Calculated properties

TlMnAsI₆ [P312, no. 149], neutral arsenic self-interstitial, 27-atom simulation cell
functional: PBE0
remark: doubtful
calculated maximum gap around the Fermi energy: 1.816 eV

La₈PdSn₂, (001) surface slab, with a thickness of about 13 Å, orientation given in the ordered crystal's own axes
functional: PBEsol+SOC
mean density of states in a window of roughly ±0.2 eV centred on EF: 1.111 states/eV per atom

GaAl₄PAs₄ [P1, no. 1], substitutional sulfur impurity at the arsenic site (site 4 of 4), 1 out of 12
functional: PET-MAD-S 1.6 (machine-learned potential)
substitution energy E_sub: -0.6 eV

post-perovskite MgGeO₃ [Cmcm, no. 63], substitutional cobalt impurity at the germanium site, 1 out of 6
functional: PBEsol+SOC
calculated energy separation between the highest filled and lowest empty states: 0.067 eV